Crystal	Space group	Functional	Calculated band gap [eV]	measured
rutile MgF2	P42/mnm, #136	PBE0	9.98	band gap 12.0 eV